First-principles data

According to DFT (r2SCAN), a complex of substitutional C and interstitial N in Si (charge -1, Cs symmetry, local vibrational mode: the 3rd highest of 5) has a share of the mode's kinetic energy (on a Si 1.65 Å from the defect's N) of 0.38, a share of the mode's kinetic energy (on a Si 1.63 Å from the defect's N) of 0.32, a share of the mode's kinetic energy (on the defect's C) of 0.13, a share of the mode's kinetic energy (on the defect's N) of 0.11 and a share of the mode's kinetic energy (on a Si 1.94 Å from the defect's C) of 0.03.